{"formula": "rhombohedral BaBiO3", "sg": "R-3", "xc": "r2SCAN", "electron density of states mass [m_e]": 0.58, "effective density of conduction states at 300 K [per cm³]": 1.1e+19, "distance to the next conduction band [eV]": 4.19, "hole mass [m_e]": 0.67, "hole density of states mass [m_e]": 4.0, "effective density of valence states at 300 K [per cm³]": 2e+20}
{"formula": "Sr2Rh4InSb3", "sg": "P-4m2", "xc": "r2SCAN", "resistivity times mean free path along worst axis [×10⁻¹⁶ Ω m²]": 24.4, "spin polarisation of current [%]": 11}
{"formula": "Rb3In(OH)6", "sg": "R-3c", "xc": "HSE06", "calculated band gap [eV]": 4.86}
{"formula": "YZn17Al", "sg": "R3m", "xc": "r2SCAN", "colour CIELAB (L*)": 88, "colour CIELAB (a*)": -1, "colour CIELAB (b*)": -1, "colour CIELAB (C*)": 2}
{"formula": "Nb4C2PS", "sg": "P-6m2", "xc": "r2SCAN", "absorption of a small sphere in water (400 to 700 nm) [μm²/μm³]": 18, "absorption of a small sphere in water (700 to 1350 nm) [μm²/μm³]": 4.5}
{"formula": "YSc2Au4Si4", "sg": "Immm", "xc": "r2SCAN", "electrons per atom (filled shells, Si 3p)": 3.3, "band centre from the Fermi level (filled shells, Si 3p) [eV]": -3.95}
{"formula": "Fe6GaSi", "sg": "P4/mmm", "xc": "r2SCAN", "net magnetic moment [μB/atom]": 1.82}
{"formula": "YScGa3", "sg": "Cmcm", "xc": "r2SCAN", "resistivity times mean free path along worst axis [×10⁻¹⁶ Ω m²]": 56.0}